DFT results

| crystal | symmetry | functional | 589 nm absorption coefficient due to k-conserving transitions [per μm] |
|---|---|---|---|
| Na3RhH4 | Cmcm | r2SCAN shifted to the HSE06 gap | 28 |
| Li4MnFeO6 | C2 | r2SCAN+U shifted to the HSE06 gap | 11 |